clean InP(110) surface after uptake of 12.2 O atoms/nm², removal of one surface atom as PO(g), periodic surface cell, 1.47 nm² in area; RPBE//r2SCAN+rVV10 (remark: not checked against measurements; a rebuilt layer, which a real surface needn't reach; an upper bound); removal energy at the easiest site found, with any ligands taken from the surface 5.53 eV
Si vacancy near the SiO2/Si(111) interface, d = 3.8 Å into Si from interface 2, 4 bonded Si neighbours; HSE06 (remark: one site in one model; shallow levels aren't counted; the defect moves or rebonds away from this site; a nearby site is lower; a lower state of another sort isn't counted; includes a wider rearrangement of the stack); ground-state charge state in the p-type limit (EF at the Si VBM) 2 e; charge state of lowest formation energy at the Si conduction band minimum 0.00 e
amorphous In-Ga oxide (In:Ga = 1:5), O atom (bonded to 1 In and 2 Ga; 3.18 Å from the defect) at an O vacancy (charge +2; the missing O was bonded to 2 In and 2 Ga; nearest metals Ga at 1.7 Å, Ga at 2.2 Å, In at 2.5 Å, In at 2.9 Å and Ga at 3.1 Å); HSE06 on r2SCAN geometries (remark: such values missed their lab check; a learned potential made the glass; includes a lasting rearrangement of the glass); electric quadrupole coupling constant C_Q of the O-17 nucleus 6.55 MHz
BeO:Zn (41.7 cat%), layered hexagonal structure with the layers fixed flat, no applied stress, one SQS realization with cell contents Be28Zn20O48; r²SCAN (remark: not checked against measurements); cell length a 2.989 Å; unit-cell dimension along the c axis 4.776 Å
SiHCl3* → SiHCl2* + Cl* on Co-precovered Co/Si-terminated CoSi(100) (20.5 Co/nm²), slab area 1.17 × 10⁻¹⁴ cm² per cell; harmonic transition-state theory on RPBE//rev-vdW-DF2 (remark: it may split as it lands; further bonds break past the saddle; the reactant is unbound in this method, so this means little); log10(k1/s⁻¹), forward step, T = 200 °C 6.8; log10(k1/s⁻¹), forward step, T = 300 °C 7.8; log10(k1/s⁻¹), forward step, T = 400 °C 8.5
CH3CH2I(ads) → CH3CHI(ads) + H(ads) on Mo(110) at a PhEt precoverage of 1.7 nm⁻², 1.75 nm² cell, PhEt: ethylbenzene; rev-vdW-DF2 (remark: this method missed its lab check on clean surfaces' barriers; the barrier may be far too high, as the path may not begin at the reactant's lowest pose; the layer rearranges into a higher form than its reference, and a lower one may exist; the search may have missed a lower arrangement of the layer; the path may rise further; only an estimate, as no saddle converged; further bonds break past the saddle; the top lies below the separated reactants or products); transition-state energy relative to the adsorbed reactant 0.52 eV
thermal ALD of PtSi on Si-terminated PtSi(011) (axes b < a < c) from Pt(CH3)2(cod), then SiH4, then H2, doses: 10 Pa for 2 s then 100 Pa for 10 s then 100 Pa for 10 s, with 5 s purges, cod: 1,5-cyclooctadiene; a mean-field microkinetic model on RPBE//rev-vdW-DF2 (worse than guessing on published processes) (remark: this model missed its lab check; growth from the precursor alone may be false; the model has no sink for the precursor's carbon, so any that stays limits growth; saturation is unsure, as dense layers rebuild the surface; no growth of PtSi; that may be false, as this functional puts deposition too far uphill); net Pt atom uptake per ALD cycle at 100 °C 0.00 atoms/nm²; net Si atom uptake per ALD cycle at 100 °C 0.00 atoms/nm²; net Pt atom uptake per ALD cycle at 200 °C 0.00 atoms/nm²; net Si atom uptake per ALD cycle at 200 °C 0.0059 atoms/nm²
cubic yttrium oxide, Y vacancy, Y site in a shell of 6 O, mean radius 2.28 Å, charge states 0 and -1 with net moments of 1 μB and 0 μB respectively; HSE06 (remark: one charge is never the lowest (negative U); such values missed their lab check); Franck–Condon energy EFC in final charge state 0, from the ground-state geometry of initial charge state -1 1.50 eV; Huang–Rhys factor on the q = 0 potential energy surface, starting from the q = -1 structure 37; effective phonon energy ħΩ in charge state 0, along the 0/-1 configuration coordinate 37 meV; Franck–Condon energy EFC in final charge state -1, from the ground-state geometry of initial charge state 0 1.60 eV; Huang–Rhys factor on the q = -1 potential energy surface, starting from the q = 0 structure 40; effective phonon energy ħΩ in charge state -1, along the 0/-1 configuration coordinate 36 meV
zinc-blende GaAs [F-43m], Se on As's site next to a vacancy of As, net spin 0 μB at charge +2 and 1 μB at charge +1; HISS (remark: one charge is never the lowest (negative U); the pair isn't bound at some charges; such values missed their lab check); Franck–Condon energy EFC in final charge state +2, from the ground-state geometry of initial charge state +1 0.55 eV; Franck–Condon energy EFC in final charge state +1, from the ground-state geometry of initial charge state +2 0.60 eV
bare Si(111), with adatoms and rest atoms (2×2), C atom (in CH3AlCl; bonded to 3 H and Al) of reacted AlMe2Cl (split into CH3AlCl (on Si) and CH3 (on Si)), coverage 0.65 per nm²; PBEsol ΔSCF on r2SCAN+rVV10 geometries (remark: its lab check passed, but had no case like this; the real surface's full reconstruction is left out; other products may be lower); BE(C 1s) relative to E_vac of the surface prior to adsorption (single-line experimental calibration) 288.59 eV
amorphous indium-zinc oxide (5:1 In:Zn), O atom (bonded to 4 In at 2.08 to 2.47 Å), sample 6, generated by quenching, no defect introduced; LAK on r2SCAN geometries (remark: such values missed their lab check; a learned potential made the glass); electric quadrupole coupling constant C_Q of the O-17 nucleus -3.09 MHz
MgZn7Se8 [F-43m], Sr on Zn's site, an ordered alloy, on the 4b site with 4 Se neighbours at a mean 2.47 Å; r2SCAN with HSE06 band edges; sole stable charge state 0.00 e